Q: What does rSCAN give for Ta4Nb2N3 (Cm) (-1% biaxial strain in the (001) plane)?
A: The density of states within about 0.2 eV of the Fermi energy is 0.342 states/eV per atom.

Task: estimate the DFT-PBEsol result for tetragonal MnFeCo6 (P4/mmm, no. 123) (using the MnFePt6 cell parameters).
Answer: density of states within about 0.2 eV of the Fermi energy 1.504 states/eV per atom, spin polarization ratio near the Fermi energy -79.12 % and highest spin magnetic moment among all atomic sites 3.707 μB

Task: estimate the WC result for cubic ordered Al0.25In0.75 (Pm-3m, no. 221) (remark: doubtful).
Answer: density of states within about 0.2 eV of the Fermi energy 0.511 states/eV per atom and ⟨v_F⟩ 11.77 10⁵ m/s

Task: estimate the DFT-PBE result for rhombohedral ordered HfGe0.75Sn0.25 (R3m, no. 160).
Answer: density of states within about 0.2 eV of the Fermi energy 0.420 states/eV per atom

Task: estimate the PBEsol+SOC result for tetragonal CoNiSnSi (P4mm, no. 99) (biaxially strained by -1.5% in the (001) plane) (remark: doubtful).
Answer: density of states within about 0.2 eV of the Fermi energy 0.530 states/eV per atom

Q: What does DFT-PBEsol give for rhombohedral Li4CaCdGe2 (R-3m, no. 166) (biaxially strained by +2% in the (0001) plane)?
A: The density of states within about 0.2 eV of the Fermi energy is 0.247 states/eV per atom.

Q: What does DFT-PBEsol give for rhombohedral Ni2Cu5 (R-3m, no. 166) (+2.4% equibiaxial strain in (0001), other strain components zero)?
A: The density of states within about 0.2 eV of the Fermi energy is 0.561 states/eV per atom.

Task: estimate the DFT-PBE result for orthorhombic WVO4 (Cmmm, no. 65).
Answer: density of states within about 0.2 eV of the Fermi energy 0.442 states/eV per atom, spin polarization ratio near the Fermi energy 59.06 % and highest spin magnetic moment among all atomic sites 1.674 μB

Task: estimate the DFT-PBE result for rhombohedral PbCdTe2 (R-3m, no. 166) (biaxially strained by +0.75% in the (0001) plane) (remark: doubtful).
Answer: density of states within about 0.2 eV of the Fermi energy 0.105 states/eV per atom

Q: What does PW91 give for orthorhombic MnFePt2 (Pmmm, no. 47) (remark: not the ground state)?
A: The density of states within about 0.2 eV of the Fermi energy is 0.742 states/eV per atom, the ⟨v_F⟩ is 3.864 10⁵ m/s, the spin polarization ratio near the Fermi energy is -47.71 % and the highest spin magnetic moment among all atomic sites is 3.868 μB.

Q: What does DFT-PBEsol give for cubic PtTi2 (Fm-3m, no. 225)?
A: The density of states within about 0.2 eV of the Fermi energy is 1.018 states/eV per atom, the arithmetic mean of the Voigt and Reuss shear moduli is 29.17 GPa, the VRH Young's modulus is 82.13 GPa, the elastic tensor component C11 is 195.2 GPa, the elastic tensor component C12 is 124.8 GPa and the elastic tensor component C44 is 25.71 GPa.

Task: estimate the revPBE result for cubic NbN (niobium mononitride) (Fm-3m, no. 225) (using the HfN cell parameters).
Answer: density of states within about 0.2 eV of the Fermi energy 0.539 states/eV per atom and ⟨v_F⟩ 7.720 10⁵ m/s

Q: What does DFT-PBEsol give for NiPd2In (F-43m) (at 4 GPa)?
A: The density of states within about 0.2 eV of the Fermi energy is 0.511 states/eV per atom and the ⟨v_F⟩ is 5.216 10⁵ m/s.

Q: What does AM05 give for tetragonal KLaRu2O6 (P4/mmm, no. 123) (applied [110]–[001] shear of +2.4%)?
A: The density of states within about 0.2 eV of the Fermi energy is 0.702 states/eV per atom.

In experiments on Mn2P (hexagonal, P-62m), the ordered moment is 0.02 μB (for Mn, 4.2 K, Mn I site).
Q: What does DFT-PBE give for Mn2P (P-62m) (spins ferromagnetic)?
A: The density of states within about 0.2 eV of the Fermi energy is 0.885 states/eV per atom, the spin polarization ratio near the Fermi energy is 52.01 % and the highest spin magnetic moment among all atomic sites is 2.582 μB.

Task: estimate the TPSS result for hexagonal Hf4CdSnC2 (P-6m2, no. 187).
Answer: density of states within about 0.2 eV of the Fermi energy 0.333 states/eV per atom